Simulation summary

formula, symmetry, system, method, average screening-induced shift of the titanium 2p3/2 level [eV]
trigonal ordered TiSe0.5S1.5, P-3m1, element: Ti, r2SCAN meta-GGA, 0.19